With HSE06-D3//r²SCAN+rVV10, we obtain for AlMe2Cl adsorbed on bare Si0.5Ge0.5(100), with buckled dimers (p(2×2)) (coverage 0.82 per nm², reacted: split into AlCH3Cl (on Ge and Si) and CH3 (on Si), 1 Al-C bond opened) (remark: the same calculation in r2SCAN+rVV10 missed its lab check; one random arrangement of the alloy; counts from the monomer, though the vapour can be largely dimers; other products may be lower) a reactive adsorption energy E_ads vs. gas-phase adsorbate (more negative = stronger binding) of -2.57 eV.
Calculations on SiH4 adsorbed on bare Ni(100) (coverage 1.04 per nm², reacted: split into SiH (on Ni) and 3 × H (on Ni), 3 Si-H bonds opened) with rev-vdW-DF2 (remark: the same calculation in r2SCAN+rVV10 missed its lab check) yield a reactive adsorption energy E_ads vs. gas-phase adsorbate (more negative = stronger binding) of -3.22 eV.
With RPBE-D3//r²SCAN+rVV10, we obtain for SiCl4 adsorbed on the hydroxylated (-111) surface of monoclinic ZrO2 carrying 2.3 terminal OH, 2.3 bridging OH and 2.3 H2O per nm² (coverage 0.75 per nm², reacted: split into SiCl3 (on O) and Cl (on Zr), 1 Si-Cl bond opened) (remark: not checked against measurements; other products may be lower) a reactive adsorption energy E_ads vs. gas-phase adsorbate (more negative = stronger binding) of -1.99 eV.
Calculations on H2O2 on the fully Si–CH3 terminated Si(111) surface (coverage 0.87 per nm², reacted: split into OH2 (unbound) and O (on Si), 1 O-O and 1 O-H bonds opened and 1 O-H bond formed) with RPBE-D3//r²SCAN+rVV10 (remark: not checked against measurements; other products may be lower) yield a reactive adsorption energy E_ads vs. gas-phase adsorbate (more negative = stronger binding) of -3.83 eV.
With r²SCAN+rVV10, we obtain for Hf(OtBu)4 adsorbed on hydroxylated anatase TiO2(001), with 4.7 terminal OH per nm² (coverage 0.39 per nm², reacted: HfC16H37O4 (with H from the surface, on O)) (remark: not checked against measurements; the real surface's reconstruction is left out; other products may be lower) a reactive adsorption energy E_ads vs. gas-phase adsorbate (more negative = stronger binding) of -1.72 eV.
Calculations on 2,2,6,6-tetramethyl-3,5-heptanedione (enol) adsorbed on hydroxylated monoclinic HfO2(-111), with 2.3 terminal OH and 2.3 bridging OH per nm² (coverage 0.57 per nm², reacted: split into C11H19O2 (on Hf) and H (on O), 1 O-H bond opened) with HSE06-D3//r²SCAN+rVV10 (remark: not checked against measurements; other products may be lower) yield a reactive adsorption energy E_ads vs. gas-phase adsorbate (more negative = stronger binding) of -2.12 eV.
Calculations on C2F4 adsorbed on α-cristobalite SiO2(101) with 4.9 single silanols per nm² (coverage 0.61 per nm², reacted: C2HOF4 (with OH from the surface, on Si)) with rev-vdW-DF2//r²SCAN+rVV10 (remark: the same calculation in r2SCAN+rVV10 missed its lab check; other products may be lower) yield a reactive adsorption energy E_ads vs. gas-phase adsorbate (more negative = stronger binding) of -0.61 eV.
Calculations on CF3COOH adsorbed on bare α-Al2O3(0001) (coverage 0.73 per nm², reacted: split into C2O2F3 (on Al) and H (on O), 1 O-H bond opened) with rev-vdW-DF2//r²SCAN+rVV10 (remark: not checked against measurements; other products may be lower) yield a reactive adsorption energy E_ads vs. gas-phase adsorbate (more negative = stronger binding) of -2.33 eV.